Computed values

Crystal & System & Method & Remark & Result \\
\hline
near-interface N_O in an a-SiO$_2$/a-InGaZnO$_4$ stack & 3.0 Å deep in a-InGaZnO$_4$, measured from interface 1 & DFT-r2SCAN & one site in one model; one charge is only metastable; the glass itself may hold the carrier; includes a wider rearrangement of the stack; an unsure charge correction; the same calculation in HSE06 missed its lab check & (+5/+4) charge transition level above the VBM of amorphous InGaZnO$_4$ 2.32 eV \\
V_O with 2 N substituting for 2 adjacent O, near the amorphous Al$_2$O$_3$/amorphous InGaZnO$_4$ interface & 0.6 Å deep in a-Al$_2$O$_3$, measured from interface 1 & DFT-r2SCAN & one site in one model; one charge is only metastable; involves a charge at which two N have bonded as N2 or its anion; the defect moves or rebonds away from this site; includes a wider rearrangement of the stack; an unsure charge correction; the same calculation in HSE06 missed its lab check & (+6/+5) charge transition level above the VBM of amorphous InGaZnO$_4$ 3.66 eV \\